Calculated properties

1. bcc Mo(110)/hcp Ti(0001) (7 ML)/bcc Mo(110) junction, listed from the bottom up, matched at 15:14:15 surface cells, strained by up to 0.9%, close-packed rows parallel: r2SCAN (remark: an idealized interface) interlayer spacing (between the Ti and the upper Mo) 2.27 Å, shortest Ti-Mo distance (between the Ti and the upper Mo) 2.65 Å
2. B20 CoSi(001) / 4 atomic planes of rock-salt TiN(001) / B20 CoSi(001) junction, listed from the bottom up, matched at 1:2:1 surface cells, strained by up to 2.4%, each crystal's close-packed rows turned from the last one's by 23° then 23°: r2SCAN (remark: an idealized interface) interlayer spacing (between the lower CoSi and the TiN) 2.37 Å, shortest Si-N distance (between the lower CoSi and the TiN) 1.94 Å, shortest Si-Ti distance (between the lower CoSi and the TiN) 2.58 Å, shortest Co-N distance (between the lower CoSi and the TiN) 1.98 Å, shortest Co-Ti distance (between the lower CoSi and the TiN) 2.53 Å
3. hcp Ru(0001) / C40 NbSi2(0001) junction, listed from the bottom up, matched at 3:1 surface cells, strained by up to 1.2%, close-packed rows parallel: r2SCAN (remark: an idealized interface; a lower structure may exist) interlayer spacing (between the lower Ru and the upper NbSi2) 2.12 Å, shortest Ru-Si distance (between the lower Ru and the upper NbSi2) 2.36 Å, shortest Ru-Nb distance (between the lower Ru and the upper NbSi2) 2.68 Å
4. CsCl-type RuAl(110) / N-terminated rock-salt TaN(111) (7 atomic planes) / CsCl-type RuAl(110) junction, listed from the bottom up, matched at 8:12:8 surface cells, strained by up to 3%, each crystal's close-packed rows turned from the last one's by 7° then 7°: r2SCAN (remark: an idealized interface; a layer is distorted or partly rebuilt) interlayer spacing (between the TaN and the upper RuAl) 1.80 Å, shortest N-Al distance (between the TaN and the upper RuAl) 2.02 Å, shortest N-Ru distance (between the TaN and the upper RuAl) 2.03 Å, shortest Ta-Al distance (between the TaN and the upper RuAl) 2.89 Å, shortest Ta-Ru distance (between the TaN and the upper RuAl) 2.70 Å
5. W2N (fcc metal with ordered N in half of its octahedral holes)(001) / fcc Rh(111) junction, listed from the bottom up, matched at 5:15 surface cells, strained by up to 1.5%, each crystal's close-packed rows turned from the last one's by 4°: r2SCAN (remark: an idealized interface) interlayer spacing (between the lower W2N and the upper Rh) 2.31 Å, shortest N-Rh distance (between the lower W2N and the upper Rh) 2.60 Å, shortest W-Rh distance (between the lower W2N and the upper Rh) 2.37 Å
6. fcc Cu(001) / bcc W(001) junction, listed from the bottom up, matched at 8:5 surface cells, strained by up to 0.5%, each crystal's close-packed rows turned from the last one's by 18°: r2SCAN (remark: an idealized interface) interlayer spacing (between the lower Cu and the upper W) 0.53 Å, shortest Cu-W distance (between the lower Cu and the upper W) 2.52 Å
7. hcp-Ru(0001)/B1-TiN(001)/hcp-Ru(0001) trilayer with a spacer 2 atomic planes thick, listed from the bottom up, matched at 16:11:16 surface cells, strained by up to 2.1%, each crystal's close-packed rows turned from the last one's by 4° then 4°: r2SCAN (remark: an idealized interface) interlayer spacing (between the lower Ru and the TiN) 2.28 Å, shortest Ru-N distance (between the lower Ru and the TiN) 2.21 Å, shortest Ru-Ti distance (between the lower Ru and the TiN) 2.41 Å
8. fcc Ir(111) / 6 atomic planes of Ta-terminated anti-CdI2-type Ta2N(0001) / fcc Ir(111) junction, listed from the bottom up, matched at 9:7:9 surface cells, strained by up to 0.2%, each crystal's close-packed rows turned from the last one's by 19° then 19°, the two leads aligned: r2SCAN (remark: an idealized interface) interlayer spacing (between the lower Ir and the Ta2N) 2.24 Å, shortest Ir-N distance (between the lower Ir and the Ta2N) 3.58 Å, shortest Ir-Ta distance (between the lower Ir and the Ta2N) 2.46 Å
9. rock-salt TiN(111)–fcc Ir(111) boundary where TiN ends in a plane of Ti atoms, listed from the bottom up, matched at 13:16 surface cells, strained by up to 0.4%, each crystal's close-packed rows turned from the last one's by 14°: r2SCAN (remark: an idealized interface) interlayer spacing (between the lower TiN and the upper Ir) 2.20 Å, shortest N-Ir distance (between the lower TiN and the upper Ir) 3.37 Å, shortest Ti-Ir distance (between the lower TiN and the upper Ir) 2.39 Å
10. bcc W(110)/N-terminated rocksalt TaN(111)/bcc W(110) heterostructure with a TaN thickness of 7 atomic planes, listed from the bottom up, matched at 6:5:6 surface cells, strained by up to 1.3%, each crystal's close-packed rows turned from the last one's by 19° then 19°: r2SCAN (remark: an idealized interface; a lower structure may exist) interlayer spacing (between the TaN and the upper W) 1.73 Å, shortest N-W distance (between the TaN and the upper W) 2.03 Å, shortest Ta-W distance (between the TaN and the upper W) 2.74 Å
11. Cu(111)/Ir(111) interface between fcc Cu and fcc Ir, listed from the bottom up, matched at 13:12 surface cells, strained by up to 1.7%, each crystal's close-packed rows turned from the last one's by 16°: r2SCAN (remark: an idealized interface) interlayer spacing (between the lower Cu and the upper Ir) 2.14 Å, shortest Cu-Ir distance (between the lower Cu and the upper Ir) 2.55 Å
12. the Ti-terminated rock-salt TiN(111) / fcc Rh(111) junction, listed from the bottom up, matched at 7:9 surface cells, strained by up to 0.9%, each crystal's close-packed rows turned from the last one's by 19°: r2SCAN (remark: an idealized interface) interlayer spacing (between the lower TiN and the upper Rh) 2.13 Å, shortest N-Rh distance (between the lower TiN and the upper Rh) 3.36 Å, shortest Ti-Rh distance (between the lower TiN and the upper Rh) 2.31 Å